First-principles data

Compound  System  Method  Remark  Result
amorphous-phase InGaZnO₄  O atom (bonded to 1 In, 2 Ga and 1 Zn; 2.59 Å from the defect) at an O vacancy holding one H (charge -1; as H on metal; the missing O was bonded to 2 Ga and 1 Zn; nearest metals Ga at 1.5 Å, Ga at 1.5 Å, Zn at 2.0 Å, Zn at 3.8 Å and In at 3.8 Å)  DFT-r2SCAN  not checked against measurements; a learned potential made the glass; metals trap two of the electrons, and in HSE06 such forms are almost never as stable as charge +1; without the cell's charged background, about 0.2 eV higher per unit of positive charge; with the core hole its sign may differ  initial-state O 1s core-level binding energy shift relative to the O average in the defect-free film 0.16 eV; initial-state O 1s core-level binding energy shift relative to the same atom in the defect-free structure -0.17 eV
free-standing HfO₂ slab (parent phase: polar orthorhombic Pca21, orientation: (001), cation layers: 6)  polar axis c, 1×2 cell, with 2 × (OH⁻ added on the positive face and H⁺ added on the negative face), doped with 2 N for O and 1 O vacancy per 52 Å² cell, dopants in the outermost cation layer at the polarization's negative face  PBEsol on r2SCAN+rVV10 geometries  the same calculation in r2SCAN+rVV10 missed its lab check; the doped film is only metastable with the dopants in the middle; includes a rearrangement of a face with the dopants in the middle  ΔE_seg referenced to the centre of the slab (negative favours segregation) -0.973 eV per N
the reactant complex of the gas-phase protolysis Ga(C2H5)3 + CH3SH → Ga(C2H5)2(CH3S) + C2H6  singlet  r2SCAN-D4//ωB97X-D3(BJ)  not checked against measurements  relative enthalpy at 298 K (vs. separated reactants) -49.1 kJ mol⁻¹
3C-CSi  complex of phosphorus substituting for silicon and a vacant silicon site, 3C polytype, charge 0, spin 3/2, about Cs symmetry, nucleus: Si with 4 C at 1.84 to 1.90 Å, 1.84 Å from the atom with the most spin, mean of 2 alike  DFT-HSE06  the isotropic part lacks core polarization  ²⁹Si principal hyperfine coupling constant (smallest in magnitude) 9.70 MHz; ²⁹Si hyperfine parameter A_2 (principal values ordered by magnitude) 9.96 MHz; ²⁹Si principal hyperfine coupling constant of largest magnitude 10.4 MHz